DFT (r2SCAN) run on CuRh₉Cr₂ (space group P4/mmm) finished: shear modulus G = 132 GPa, Young's modulus E = 335 GPa, transverse contraction ratio = 0.27, mass per unit volume = 11.3 g/cc, bulk modulus = 240 GPa, elastic anisotropy index Aᵁ = 0.47
DFT (r2SCAN) run on Zn₅Rh₆Ta (space group Cmmm) finished: shear modulus G = 83.8 GPa, Young's modulus E = 221 GPa, transverse contraction ratio = 0.32, mass per unit volume = 11.4 g/cc, bulk modulus = 206 GPa, elastic anisotropy index Aᵁ = 0.47
DFT (r2SCAN) run on SrPb3 (space group Pm-3m) finished: shear modulus G = 21.4 GPa, Young's modulus E = 54.4 GPa, transverse contraction ratio = 0.27, mass per unit volume = 9.40 g/cc, bulk modulus = 39.8 GPa, elastic anisotropy index Aᵁ = 0.07
DFT (r2SCAN) run on Al₃InAu₄Ca₂ (space group P4̄m2) finished: shear modulus G = 24.5 GPa, Young's modulus E = 67.0 GPa, transverse contraction ratio = 0.37, mass per unit volume = 8.41 g/cc, bulk modulus = 84.2 GPa, elastic anisotropy index Aᵁ = 0.16
DFT (r2SCAN) run on Nd(HCO₂)₃ (space group R3m) finished: shear modulus G = 33.1 GPa, Young's modulus E = 87.7 GPa, transverse contraction ratio = 0.33, mass per unit volume = 3.51 g/cc, bulk modulus = 83.3 GPa, elastic anisotropy index Aᵁ = 0.44
r2SCAN+U run on BiFe2InO6 (space group R3) finished: shear modulus G = 69.2 GPa, Young's modulus E = 181 GPa, transverse contraction ratio = 0.31, mass per unit volume = 7.43 g/cc, bulk modulus = 152 GPa, elastic anisotropy index Aᵁ = 0.26
DFT (r2SCAN) run on RuTi₃Zr₂ (space group R3̄m) finished: shear modulus G = 48.9 GPa, Young's modulus E = 131 GPa, transverse contraction ratio = 0.34, mass per unit volume = 6.49 g/cc, bulk modulus = 134 GPa, elastic anisotropy index Aᵁ = 0.28
DFT (r2SCAN) run on Y₆As₅Se (space group C2/m) finished: shear modulus G = 57.8 GPa, Young's modulus E = 141 GPa, transverse contraction ratio = 0.22, mass per unit volume = 5.56 g/cc, bulk modulus = 82.5 GPa, elastic anisotropy index Aᵁ = 0.47
DFT (r2SCAN) run on ordered Sr₁.₅Ca₀.₅Zn (space group P4mm) finished: shear modulus G = 14.5 GPa, Young's modulus E = 35.4 GPa, transverse contraction ratio = 0.22, mass per unit volume = 3.39 g/cc, bulk modulus = 21.1 GPa, elastic anisotropy index Aᵁ = 0.15
DFT (r2SCAN) run on GaPdTm (space group Pnma) finished: shear modulus G = 28.8 GPa, Young's modulus E = 79.6 GPa, transverse contraction ratio = 0.38, mass per unit volume = 10.1 g/cc, bulk modulus = 109 GPa, elastic anisotropy index Aᵁ = 1.3
r2SCAN+rVV10 run on Sn₆TeSe₅ (space group C2/m) finished: shear modulus G = 27.7 GPa, Young's modulus E = 70.7 GPa, transverse contraction ratio = 0.28, mass per unit volume = 6.20 g/cc, bulk modulus = 52.5 GPa, elastic anisotropy index Aᵁ = 3.5
r2SCAN+rVV10 run on In₂CdGeAs₄ (space group I4̄2m) finished: shear modulus G = 29.7 GPa, Young's modulus E = 76.7 GPa, transverse contraction ratio = 0.29, mass per unit volume = 5.59 g/cc, bulk modulus = 61.9 GPa, elastic anisotropy index Aᵁ = 0.69
DFT (r2SCAN) run on Ga₃VTi₄ (space group I4/mcm) finished: shear modulus G = 79.0 GPa, Young's modulus E = 196 GPa, transverse contraction ratio = 0.24, mass per unit volume = 5.93 g/cc, bulk modulus = 127 GPa, elastic anisotropy index Aᵁ = 0.26
DFT (r2SCAN) run on Mg₃ScY₄ (space group P4/mmm) finished: shear modulus G = 23.8 GPa, Young's modulus E = 60.3 GPa, transverse contraction ratio = 0.27, mass per unit volume = 3.49 g/cc, bulk modulus = 42.6 GPa, elastic anisotropy index Aᵁ = 3.1
r2SCAN+rVV10 run on AlBa₂Te₄ (space group P2₁/m) finished: shear modulus G = 15.6 GPa, Young's modulus E = 39.7 GPa, transverse contraction ratio = 0.28, mass per unit volume = 5.29 g/cc, bulk modulus = 28.8 GPa, elastic anisotropy index Aᵁ = 1.8
DFT (r2SCAN) run on MgRh6Al5 (space group Immm) finished: shear modulus G = 118 GPa, Young's modulus E = 296 GPa, transverse contraction ratio = 0.25, mass per unit volume = 8.04 g/cc, bulk modulus = 200 GPa, elastic anisotropy index Aᵁ = 0.00
DFT (r2SCAN) run on Zn₂GeAs₄ (space group Pnma) finished: shear modulus G = 33.1 GPa, Young's modulus E = 83.6 GPa, transverse contraction ratio = 0.26, mass per unit volume = 5.50 g/cc, bulk modulus = 58.8 GPa, elastic anisotropy index Aᵁ = 0.33
DFT (r2SCAN) run on ZrCu₂S₃ (space group C2/m) finished: shear modulus G = 23.2 GPa, Young's modulus E = 61.2 GPa, transverse contraction ratio = 0.32, mass per unit volume = 4.62 g/cc, bulk modulus = 48.6 GPa, elastic anisotropy index Aᵁ = 1.6
DFT (r2SCAN) run on Y3Pt12Sn (space group P4/mmm) finished: shear modulus G = 71.4 GPa, Young's modulus E = 191 GPa, transverse contraction ratio = 0.34, mass per unit volume = 16.7 g/cc, bulk modulus = 194 GPa, elastic anisotropy index Aᵁ = 0.32
r2SCAN+rVV10 run on C₁₄H₁₀N₂O₄PtS₄ (space group P1̄) finished: shear modulus G = 10.3 GPa, Young's modulus E = 27.0 GPa, transverse contraction ratio = 0.31, mass per unit volume = 2.51 g/cc, bulk modulus = 16.2 GPa, elastic anisotropy index Aᵁ = 16
DFT (r2SCAN) run on hexagonal Laves phase Be₂Mo finished: shear modulus G = 163 GPa, Young's modulus E = 386 GPa, transverse contraction ratio = 0.19, mass per unit volume = 6.09 g/cc, bulk modulus = 206 GPa, elastic anisotropy index Aᵁ = 0.00; vs experimental value: density 6.058 g/cm³ (X-ray density)
DFT (r2SCAN) run on Bi₂Pd₉Y (space group P4/mmm) finished: shear modulus G = 47.3 GPa, Young's modulus E = 127 GPa, transverse contraction ratio = 0.35, mass per unit volume = 11.8 g/cc, bulk modulus = 140 GPa, elastic anisotropy index Aᵁ = 0.16
DFT (r2SCAN) run on ZnCoTa₄ (space group P4/mcc) finished: shear modulus G = 99.7 GPa, Young's modulus E = 258 GPa, transverse contraction ratio = 0.29, mass per unit volume = 14.7 g/cc, bulk modulus = 208 GPa, elastic anisotropy index Aᵁ = 0.11
r2SCAN+U+rVV10 run on Ta₂CrF₁₂ (space group P1̄) finished: shear modulus G = 13.0 GPa, Young's modulus E = 32.6 GPa, transverse contraction ratio = 0.26, mass per unit volume = 5.24 g/cc, bulk modulus = 21.6 GPa, elastic anisotropy index Aᵁ = 1.5
DFT (r2SCAN) run on Al₄PdNi₃ (space group P4/mmm) finished: shear modulus G = 74.3 GPa, Young's modulus E = 195 GPa, transverse contraction ratio = 0.31, mass per unit volume = 6.54 g/cc, bulk modulus = 174 GPa, elastic anisotropy index Aᵁ = 1.9
r2SCAN+rVV10 run on Bi₄Ru (space group P4/nbm) finished: shear modulus G = 25.9 GPa, Young's modulus E = 69.1 GPa, transverse contraction ratio = 0.33, mass per unit volume = 11.7 g/cc, bulk modulus = 66.8 GPa, elastic anisotropy index Aᵁ = 2.3
DFT (r2SCAN) run on NaCa₄B₃O₉ (space group Ama2) finished: shear modulus G = 43.4 GPa, Young's modulus E = 113 GPa, transverse contraction ratio = 0.31, mass per unit volume = 3.09 g/cc, bulk modulus = 96.1 GPa, elastic anisotropy index Aᵁ = 0.36; vs experimental value: density 3.056 g/cm³ (polycrystal, X-ray density, powder X-ray diffraction)
DFT (r2SCAN) run on RbGaPH (space group P3m1) finished: shear modulus G = 26.3 GPa, Young's modulus E = 64.7 GPa, transverse contraction ratio = 0.23, mass per unit volume = 3.64 g/cc, bulk modulus = 37.4 GPa, elastic anisotropy index Aᵁ = 1.7
DFT (r2SCAN) run on π-phase Ni₂Cr₃N finished: shear modulus G = 108 GPa, Young's modulus E = 263 GPa, transverse contraction ratio = 0.22, mass per unit volume = 7.38 g/cc, bulk modulus = 155 GPa, elastic anisotropy index Aᵁ = 0.10
DFT (r2SCAN) run on CdAg₄Si₂S₇ (space group Cc) finished: shear modulus G = 15.5 GPa, Young's modulus E = 42.2 GPa, transverse contraction ratio = 0.36, mass per unit volume = 4.49 g/cc, bulk modulus = 51.0 GPa, elastic anisotropy index Aᵁ = 0.28
DFT (r2SCAN) run on La₂₁Fe₈C₁₂Bi₇ (space group Fm3̄m) finished: shear modulus G = 39.6 GPa, Young's modulus E = 97.7 GPa, transverse contraction ratio = 0.23, mass per unit volume = 7.16 g/cc, bulk modulus = 61.4 GPa, elastic anisotropy index Aᵁ = 0.04
DFT (r2SCAN) run on ScY₂N₃ (space group P3̄m1) finished: shear modulus G = 134 GPa, Young's modulus E = 322 GPa, transverse contraction ratio = 0.20, mass per unit volume = 5.41 g/cc, bulk modulus = 181 GPa, elastic anisotropy index Aᵁ = 0.03